Calculated properties

At the r2SCAN+rVV10 level, initially unpassivated platinum (111) surface with chlorine adsorbed to an areal density of 15.0 atoms/nm² (lateral cell area of 0.80 nm²) (remark: a rebuilt layer, which a real surface needn't reach; r2SCAN+rVV10's magnetism here may be an artefact) shows a pre-modification mean Bader charge, lifted surface Pt bonded to 4 added Cl of -0.06 e and a mean Bader charge after the modification, lifted surface Pt bonded to 4 Cl of the added atoms of 0.70 e. At the HSE06 level, wurtzite AlN with 8.33% Ca and 4.17% V on the cation sublattice (fully relaxed Al₄₂Ca₄V₂N₄₈ supercell, one special quasi-random structure) (remark: this method missed its lab check) shows a computed E_gap (counting any defect levels) of 2.56 eV. At the rev-vdW-DF2 level, the reaction Mo(acac)* → Mo(CH3C(O)CHC(CH2)O)* + H* on Mo(321) (acac: acetylacetonate) (remark: this method missed its lab check) shows a transition-state energy relative to the adsorbed reactant of 0.49 eV. At the RPBE + transition-state theory with r2SCAN vibrations level, a single vacancy at the (331) surface of face-centered cubic copper (unreconstructed surface) (remark: the same calculation in r2SCAN missed its lab check on pure metals' adatoms) shows a log10 D_defect (cm²/s) at 300 °C, ∥ [1̄10] of -7.0, a common logarithm of the surface mass-transport product δD (cm³/s) for diffusion along [1̄10] at 100 °C of -20.8, a common logarithm of the surface mass-transport product δD (cm³/s) for diffusion along [1̄10] at 300 °C of -17.1 and a common logarithm of the surface mass-transport product δD (cm³/s) for diffusion along [1̄10] at 400 °C of -16.1. According to HSE06 on r2SCAN geometries, an O atom (neighbours Ga at 1.82 Å (which has 3 O), Ga at 1.87 Å (4 O), Zn at 1.96 Å (4 O); 2.89 Å from the defect) at an O vacancy (charge +1; the missing O was bonded to 3 Ga; nearest metals Ga at 1.7 Å, Ga at 1.9 Å, Ga at 2.2 Å, Ga at 3.4 Å and Ga at 3.5 Å) in amorphous InGaZnO_x (In/Ga/Zn molar ratio 1/3/2) (remark: not checked against measurements; a learned potential made the glass; this form is never the stable one in HSE06) has a ¹⁷O isotropic hyperfine coupling constant of -32.6 MHz, a smallest-magnitude ¹⁷O A-tensor principal component of -20.8 MHz, an intermediate-magnitude ¹⁷O A-tensor principal component of -21.5 MHz and a principal ¹⁷O hyperfine coupling constant of largest magnitude of -55.7 MHz. At the rev-vdW-DF2 level, the dissociation of adsorbed SiH₂CH₃ to adsorbed CH₃ and SiH₂ on Sc/Si-terminated ScSi(010) (c < a < b setting) shows a carbon-silicon distance in the activated complex (bond being broken) of 1.99 Å, a ν‡ (magnitude of the imaginary frequency, fixed slab) of 113 cm⁻¹, a net QTAIM charge on the adsorbate in the transition state of -0.98 e and a ΔE_ZPE‡ for the forward reaction of -0.09 eV. According to HSE06, interstitial oxygen in amorphous indium gallium zinc oxide (In:Ga:Zn = 5:1:3) (peroxo site, q = 0 geometry: d(O–Zn) = 2.03 Å, d(O–In) = 2.18 and 2.65 Å, d(O′–In) = 2.10 and 2.16 Å) (remark: a learned potential made the glass; not checked against measurements, and a related check on crystals missed; one site in one model) has a (0/-2) charge transition level above the VBM of 1.61 eV. At the PBEsol on r2SCAN+rVV10 geometries level, Zr-substituted perovskite SrTiO₃ (6 Zr on Ti sites per 8 formula units) (stress-free P21 structure, one SQS configuration, axes of the pseudocubic cell with a ≤ b ≤ c) (remark: this method missed its lab check) shows an ion-clamped dielectric constant in the a direction of 4.95, an ε_∞ (E ∥ b) of 4.97 and a high-frequency dielectric constant along c of 4.81. According to r2SCAN+rVV10, the reaction B-O-H* + Hf(NMe2)4 → B-O-Hf(NMe2)3* + HNMe2 (next cycle's ligand exchange; following O-H* + BCl3 → O-BCl2* + HCl and then O-BCl2* + H2O → O-BCl(OH)* + HCl and then O-BCl(OH)* + H2O → O-B(OH)2* + HCl; the grafted B is bonded to one O of the surface) on α-cristobalite SiO2(101) with 4.9 single silanols per nm² (1.63 nm² cell) has a R(H-N) in the transition-state geometry, new bond of 1.38 Å, a R(Hf-O) in the transition-state geometry, new bond of 2.51 Å, a TS bond length of the O–H bond that is cleaved of 1.17 Å, a TS bond length of the Hf–N bond that is cleaved of 2.15 Å and a minimum possible magnitude of the imaginary frequency at the saddle point of 881 cm⁻¹. At the ωB97M-V/SMD//B3LYP-D4 with no outer waters level, [MoO₂(C₆H₄NO₂)(OH)(H₂O)](aq) (distorted octahedral, singlet, ligand bound by 1 carboxyl O and 1 ring N; ligand, in any protonation state: picolinate) shows an intrinsic atomic orbital partial charge on molybdenum of 1.86 e, an intrinsic atomic orbital charge on the picolinate ligand of -0.41 e, an aqua ligand charge (IAO) of 0.12 e, a partial charge on the hydroxide ligand from intrinsic atomic orbital analysis of -0.37 e, an average partial charge on an oxo oxygen atom from intrinsic atomic orbital analysis of -0.60 e and an intrinsic atomic orbital (IAO) charge of the most positive hydrogen of 0.435 e. At the r2SCAN level, an O vacancy plus added NH near the interface between amorphous Al₂O₃ and the amorphous InGa₃Zn₂O₈ beneath it (0.7 Å into the a-Al₂O₃ from interface 1) (remark: one site in one model; the glass itself may hold the carrier; includes a wider rearrangement of the stack; the same calculation in HSE06 missed its lab check) shows a (+2/0) charge transition level above the VBM of amorphous InGa₃Zn₂O₈ of 0.48 eV. According to LAK on r2SCAN geometries, an O atom (bonded to 1 In, 1 Ga and 1 Zn at 1.82 to 2.21 Å) in amorphous InGaZnO4 (cooled at 270 K/ps) (defect-free, quenched sample 6) (remark: such values missed their lab check; a learned potential made the glass) has a nuclear quadrupole coupling constant C_Q of ¹⁷O of 5.10 MHz. At the r2SCAN-D4//ωB97X-D3(BJ) level, the gas-phase dissociative ionization e⁻ + c-C5F10 → C5F9 (SMILES F[C]1C(F)(F)C(F)(F)C(F)(F)C1(F)F) + F⁺ + 2 e⁻ (parent molecule: decafluorocyclopentane) shows a thermodynamic energy threshold E_thr at 0 K of 22.13 eV. At the r2SCAN level, an In atom (with a share of the trapped electrons; neighbours O at 2.22, 2.26, 2.30, 2.34 and 2.35 Å; nearest metal Zn at 2.60 Å; 2.82 Å from the defect) at interstitial H (charge -1; as a hydroxyl; nearest metals Zn at 2.5 Å, In at 2.8 Å, In at 2.8 Å, Ga at 3.0 Å and Ga at 3.1 Å) in amorphous In-Ga-Zn oxide (In:Ga:Zn = 4:1:1) (remark: not checked against measurements; a learned potential made the glass; it may ionize in a larger cell; metals trap two of the electrons, and in HSE06 such forms are almost never as stable as charge +1; without the cell's charged background, about 0.2 eV higher per unit of positive charge; with the core hole its sign may differ) shows a ΔE_B(In 1s, initial state) with respect to the pristine-film In average of 0.14 eV and a change in the atom's initial-state In 1s binding energy on introducing the defect of -0.04 eV. According to r2SCAN+rVV10, one Co atom on free-standing monolayer 1H-WS2 with a vacancy of one W and all its six S neighbours (where it lands, in a periodic sheet of 74 atoms) has an ε_HOMO relative to E_vac on the atom's side of -5.77 eV and an energy of the lowest unoccupied state referenced to the atom-side vacuum level of -5.33 eV. According to PBEsol on r2SCAN+rVV10 geometries, a shorted parallel-plate capacitor made of (0001)-oriented WZ GaN and (101)-oriented, oxygen-terminated IrO₂ electrodes (film thickness 8 cation planes, misfit strain taken up by rutile IrO₂, no domain walls) (remark: the same calculation in r2SCAN+rVV10 missed its lab check; the electrode is strained by up to 5.6%; an interface reacted; includes any change in the interface's bonding) has a Φ_n(P away from electrode) − Φ_n(P toward electrode) of -0.60 eV. According to binary-encounter-Bethe (BEB) theory on Hartree-Fock orbitals with an ωB97M-V threshold, gaseous norbornadiene (name: bicyclo[2.2.1]hepta-2,5-diene) (remark: not checked against measurements) has a total electron ionization cross section at 70 eV of 15.6 Å², a total electron ionization cross section at 100 eV of 15.2 Å², a total electron ionization cross section at 200 eV of 12.1 Å², a total electron ionization cross section at 500 eV of 7.05 Å² and a total electron ionization cross section at 1000 eV of 4.27 Å². At the r2SCAN+rVV10 level, the etch step HCl(g) → Cl (on 1 Al) + H (on 1 N) (HCl splitting its H-Cl bond, starting over Al and N) on bare AlN(10-10) (0.93 nm² cell) shows a ZPE correction to ΔE_rxn (product relative to separated reactants) of 0.15 eV. According to r2SCAN + defect scattering theory, NbSi₂ in #180 (remark: not checked against measurements; this defect holds the excess only above a site fraction of about 3e-04 at 400 °C) has a Δρ_0/Δc for excess Si incorporated as off-centre Si_Nb, c in at.%, c → 0 of 58.8 micro-ohm cm. At the HSE06 level, Al on Hf's site next to N on O's site in monoclinic HfO2 in P21/c (charge +3, spin 1/2, on the O site with 3 Hf at a mean 2.08 Å, about C1 symmetry, nucleus: O with 1 N at 1.30 Å and 2 Hf at 2.16 to 2.38 Å, 1.3 Å from the atom with the most spin) shows a PAW-sphere p spin population of the atom of 0.185 electrons. At the LDA level, yttrium-doped wurtzite Al₀.₆₇Sc₀.₃₃N (8.33% of cation sites) ((0001) film, +1% biaxial strain, one Al₂₈Sc₁₆Y₄N₄₈ SQS) (remark: not checked against measurements) shows a piezoelectrically stiffened longitudinal sound velocity along the c axis of 7.96 km/s. According to rev-vdW-DF2//r2SCAN+rVV10, the reaction N-H* + Ru(EtCp)2 → N-Ru(EtCp)* + EtCpH (Ru(EtCp)2 = bis(ethylcyclopentadienyl)ruthenium) at a full inhibitor layer of trichloro(propyl)silane (bound by Si(nPr)Cl3 + H* → SiC3H7Cl2* + HCl; 2.6 per nm²), less one molecule per cell, on amorphous Si3N4 with 4.3 NH2 and 4.3 NH per nm² (1.16 nm² cell) (remark: not checked against measurements; its edge-sharing tetrahedra may be unusually reactive; one patch of a glass that a learned potential made; the slab has a lower form) has a transition-state level, with the zero of energy at the separated reactants of 3.05 eV, an activation energy E_a referenced to the adsorbed state of 3.73 eV, a change in transition-state energy on inhibition, inhibited minus uninhibited, most favourable site on each surface of 1.43 eV, a reaction energy from the separated reactants to the adsorbed products of 2.23 eV and an overall reaction energy, separated reactants to separated products of 2.27 eV. According to r2SCAN-D4/SMD//B3LYP-D4, Si-N bond scission by aqueous HCl in Si(NH₂)₃-N(SiH₃)₂ (a model cluster for Si3N4) (with 3 extra waters treated explicitly, 1 mol L⁻¹ preassembled etchant, direct pathway involving no adduct) (remark: this method missed its lab check) has a ΔG_RC relative to isolated reactants (T = 25 °C) of -24.6 kJ/mol, a transition-state free energy relative to infinitely separated reactants at 25 °C (Si–Cl bond forms as Si–N bond breaks) of 64.7 kJ/mol and a product-complex free energy at 25 °C, referenced to the free reactants of -36.8 kJ/mol. At the r2SCAN level, silver diffusion via vacancies in NTa in #187 (on the Ta sublattice, in a pair with one Ta vacancy) shows a net atomic charge of Ag from Bader analysis, lowest-energy state of 0.35 e, a μ(Ag) in the lowest-energy state of 0.0 μ_B, a ΔV_rel (ground state) of -2.0 Å³, a closest Ag-N contact in the lowest-energy structure of 2.34 Å and a closest Ag-Ta contact in the lowest-energy structure of 2.81 Å.